{"formula": "SrPbNb₂O₈", "sg": "C2/m", "xc": "HSE06", "calculated minimum direct energy gap [eV]": 4.513}
{"formula": "Al₃As₂Sb", "sg": "P3m1", "case": "-1% equibiaxial strain in (0001)", "xc": "GGA-PBEsol", "calculated minimum direct energy gap [eV]": 0.667}
{"formula": "ZrTiSn₂C₄", "sg": "P3m1", "xc": "HSE06", "calculated minimum direct energy gap [eV]": 2.101, "hole effective mass m_h* harmonically averaged over directions [mₑ]": 0.472}
{"formula": "Rb2PoCl6", "sg": "I4/m", "xc": "SG4", "calculated minimum direct energy gap [eV]": 3.617}
{"formula": "RbNaZrF₆", "sg": "P312", "xc": "TASK", "calculated minimum direct energy gap [eV]": 8.856}
{"formula": "Mg₃HgS₄", "sg": "P4̄3m", "case": "at 1 GPa", "xc": "GGA-PBEsol", "calculated minimum direct energy gap [eV]": 1.966}
{"formula": "Pb4CdTe5", "sg": "R-3m", "xc": "B1WC", "calculated minimum direct energy gap [eV]": 1.231}
{"formula": "RbK₃Zn₂As₂H₂", "sg": "Pm", "case": "-3.6% uniaxial deformation along [001], cell otherwise fixed", "xc": "M06-SX", "calculated minimum direct energy gap [eV]": 2.598}